Within scalar-relativistic r2SCAN, the Cs–Lu pair (neutral atoms, isolated) (state: lowest found, energy reference: free atoms) (remark: not checked against measurements) is found to have an energy relative to the separated atoms at R = 1.5 Å of 44.73 eV, an energy relative to the separated atoms at R = 1.6 Å of 31.62 eV, an energy relative to the separated atoms at R = 1.8 Å of 16.11 eV, an energy relative to the separated atoms at R = 2 Å of 8.204 eV, an energy relative to the separated atoms at R = 2.2 Å of 4.097 eV and an energy relative to the separated atoms at R = 2.4 Å of 1.935 eV.
an isolated pair of neutral Na and Ar atoms (lowest electronic state found, relative to the separate atoms) was studied in scalar-relativistic CCSD(T) (remark: not checked against measurements), where its energy relative to the separated atoms at R = 2.6 Å equals 0.247 eV, its energy relative to the separated atoms at R = 2.8 Å equals 0.158 eV, its energy relative to the separated atoms at R = 3 Å equals 0.106 eV and its energy relative to the separated atoms at R = 3.25 Å equals 0.064 eV.
Within scalar-relativistic Hartree-Fock, the Sb–Au pair (neutral atoms, isolated) (state: lowest found, energy reference: free atoms) (remark: not checked against measurements) is found to have an energy relative to the separated atoms at R = 0.9 Å of 529.0 eV, an energy relative to the separated atoms at R = 1 Å of 337.6 eV, an energy relative to the separated atoms at R = 1.1 Å of 219.7 eV, an energy relative to the separated atoms at R = 1.2 Å of 143.7 eV, an energy relative to the separated atoms at R = 1.3 Å of 93.40 eV and an energy relative to the separated atoms at R = 1.4 Å of 60.17 eV.
the Ni–Nb pair (neutral atoms, isolated) (state: lowest found, energy reference: free atoms) was studied in scalar-relativistic Hartree-Fock (remark: not checked against measurements), where its energy relative to the separated atoms at R = 0.6 Å equals 1009.4 eV, its energy relative to the separated atoms at R = 0.7 Å equals 542.2 eV, its energy relative to the separated atoms at R = 0.8 Å equals 304.3 eV, its energy relative to the separated atoms at R = 0.9 Å equals 179.1 eV, its energy relative to the separated atoms at R = 1 Å equals 109.4 eV and its energy relative to the separated atoms at R = 1.1 Å equals 68.36 eV.